* Y2Ni2Rh5Zn in P4/mbm: r2SCAN interband ε2 (3 eV) 12, interband ε2 (5 eV) 7.6
* SbSe3Sn2Y6 in C2/m: r²SCAN+rVV10 interband ε2 (3 eV) 9.1, interband ε2 (5 eV) 8.0